DFT results

[r²SCAN] Fe2AsS3 [Pm]: fractional change in magnetic moment per fractional change in volume = 1.81, bulk modulus (K) = 139 GPa
[r²SCAN] Ca3Co4P4 [I-43m]: fractional change in magnetic moment per fractional change in volume = 0.76, bulk modulus (K) = 124 GPa
[r²SCAN] Zr2Ti2In3 [Cmmm]: fractional change in magnetic moment per fractional change in volume = 0.89, bulk modulus (K) = 96.8 GPa
[r²SCAN] Gd3Ru [Pnma]: fractional change in magnetic moment per fractional change in volume = 0.11, bulk modulus (K) = 54.0 GPa
[r²SCAN] ordered V3In0.5Al0.5 [Pm-3]: fractional change in magnetic moment per fractional change in volume = 2.52, bulk modulus (K) = 117 GPa
[r²SCAN] Sc2MnAg [P4/mmm]: fractional change in magnetic moment per fractional change in volume = 0.49, bulk modulus (K) = 73.4 GPa
[r²SCAN+U] Y2FeRuO7 [Imma]: fractional change in magnetic moment per fractional change in volume = 0.30, bulk modulus (K) = 190 GPa
[r²SCAN] Sc5IrIn4 [P4/mmm]: fractional change in magnetic moment per fractional change in volume = 0.73, bulk modulus (K) = 81.7 GPa
[r²SCAN] V4WCr5 [P4/mmm]: fractional change in magnetic moment per fractional change in volume = 5.24, bulk modulus (K) = 161 GPa
[r²SCAN] Ti4Co3Pd [R-3m]: fractional change in magnetic moment per fractional change in volume = 2.27, bulk modulus (K) = 156 GPa
[r²SCAN] CrRuZn2 [P4mm]: fractional change in magnetic moment per fractional change in volume = 1.72, bulk modulus (K) = 145 GPa
[r²SCAN] Co2NiGaN [P4/mmm]: fractional change in magnetic moment per fractional change in volume = 1.29, bulk modulus (K) = 218 GPa
[r²SCAN] SrNiRhSb2 [P4/nmm]: fractional change in magnetic moment per fractional change in volume = 2.63, bulk modulus (K) = 90.9 GPa
[r²SCAN] Fe2As3S [Pm]: fractional change in magnetic moment per fractional change in volume = 4.77, bulk modulus (K) = 110 GPa
[r²SCAN] Y6ScAl2 [C2/m]: fractional change in magnetic moment per fractional change in volume = -0.23, bulk modulus (K) = 49.2 GPa
[r²SCAN+U] Ni3(PO4)2 [P-1]: fractional change in magnetic moment per fractional change in volume = 0.07, bulk modulus (K) = 92.3 GPa